Q: What does PBEsol on HSE06 geometries give for the silicon-titanium pair (Si_Hf–Ti_Hf) in hafnon (HfSiO4) (charge +1, spin 1/2, about C1 symmetry, nucleus: Si with 4 O at 1.56 to 1.68 Å, 1.68 Å from the atom with the most spin) (remark: the isotropic part lacks core polarization)?
A: The isotropic ²⁹Si hyperfine coupling a is 23.0 MHz and the axial ²⁹Si hyperfine coupling b (A∥ = a + 2b) is -0.56 MHz.